formula	symmetry	functional	Debye temperature from elastic constants [K]
Ga4P2AsSb	Pmm2	GFN1-xTB (tight binding)	300.3
ordered FrBr0.75I0.25	No. 65	DFT (PBEsol)	88.52
AlB2As2Sb	No. 44	PET-OMAD-S (machine-learned potential)	433.4
Be2SrAs2	No. 164	SOGGA	358.2
Ga5N3O3	No. 25	MACE-MPA-0 (machine-learned potential)	406.1
Li2TlAsI6	No. 148	DFT (PBEsol)	128.1
CaIrGe2	No. 166	HSE06 hybrid DFT	237.9
NbTiMo2	No. 216	DFT (PBEsol)	347.9
HfSeH2	No. 160	BLYP	377.9
TaVMoRh	No. 216	DFT (PBEsol)	384.6
MgAg2SnS4	No. 111	SOGGA	217.1
Mo4RhPt3	No. 38	DFT (PBEsol)	450.5